First-principles data

formula, symmetry, system, method, remark, result, expt.
RbLaSe2 (11-20), R-3m, 17.6 Å thick film, WC, -, electron affinity 2.3 eV, -
V3Co, Pm-3n, "copper-for-cobalt substitution, 1/8 substitution", hybrid DFT (HSE06), -, substitution energy 0.8 eV, -
cubic perovskite TlMnCl3, -, "iodine-for-chlorine substitution, 1/18 substitution", hybrid DFT (HSE06), -, computed widest gap near the Fermi level 4.243 eV; computed gap between filled and empty levels 4.243 eV; net spin moment of the cell 0.000 μB; largest spin moment on one atom 4.578 μB, -
In4P3As, Pm, -, hybrid DFT (HSE06), -, computed widest gap near the Fermi level 1.125 eV; computed gap between filled and empty levels 1.125 eV, -
Pt2AgSe4, I4_1/amd, "antimony-for-platinum substitution, 1/8 substitution", hybrid DFT (HSE06), -, density of states within about 0.4 eV of the Fermi level 0.354 states/eV per atom, -
Nb4WGe3, I4/mcm, -, DFT-PBEsol, without LO-TO splitting, highest zone-center phonon 303 cm-1, -
rutile TiO2 (110), P4_2/mnm, 6.5 Å thick film, DFT-PBEsol, -, computed band gap 2.4 eV, "bulk TiO2 (rutile, P42/mnm): band gap 3.0 eV (bulk)"
Ca4TeSF4, Cmmm, -, DFT (r2SCAN), -, computed band gap 2.9 eV, -